1. low-density amorphous InGaZnO4 (4.75 g/cm³), Zn atom (bonded to 3 O; 3.08 Å from the defect) at an O vacancy (charge +2; the missing O was bonded to 3 In; nearest metals In at 2.4 Å, In at 2.6 Å, In at 2.9 Å, Zn at 3.1 Å and In at 4.0 Å): LAK on r2SCAN geometries (remark: such values missed their lab check; a learned potential made the glass) zinc-67 quadrupolar coupling C_Q 53.4 MHz